First-principles data

At the MACE-MPA-0 (machine-learned potential) level, Cd₂ZnSSe₂ (No. 119) shows an E_f of -0.66 eV atom⁻¹.
At the DFT-PBE level, tin diselenide (No. 227) shows an E_f of -0.33 eV atom⁻¹. In experiments on SnSe2 (P-3m1), the formation enthalpy is -124.7 kJ/mol, or -0.4308 eV/atom (298 K).
At the DFT-PBE level, NbVP2 (Imm2) shows an E_f of -0.91 eV atom⁻¹.
At the PET-OMat-S (machine-learned potential) level, 1T-TaSe2 (P-3m1) (remark: doubtful: it includes the strain energy of another functional's geometry) shows an E_f of -0.76 eV atom⁻¹.
At the DFT-PBEsol level, Hg₂Ba₄CoCuO₈ (No. 139) shows an E_f of -1.69 eV atom⁻¹.
At the MACE-MPA-0 (machine-learned potential) level, Suzuki-type Na₆MnCl₈ shows an E_f of -1.79 eV atom⁻¹.
According to WC, In8TeSeS6 (Cm) (remark: doubtful: it includes the strain energy of another functional's geometry) has an E_f of -0.48 eV atom⁻¹.
At the PET-OMat-S (machine-learned potential) level, Al4P3As (Pm) shows an E_f of -0.58 eV atom⁻¹.
According to PBE+D3(BJ), cesium strontium chloride (No. 63) has an E_f of -2.44 eV atom⁻¹.
At the DFT-r2SCAN level, Au₆AsPS₆ (No. 146) (remark: doubtful: it includes the strain energy of another functional's geometry) shows an E_f of -0.10 eV atom⁻¹.
At the PBE+D3(BJ) level, SnGe₂ (No. 8) shows an E_f of 0.05 eV atom⁻¹.
At the DFT-PBEsol level, SiSSe (Pc) (remark: doubtful: it includes the strain energy of another functional's geometry) shows an E_f of -0.52 eV atom⁻¹.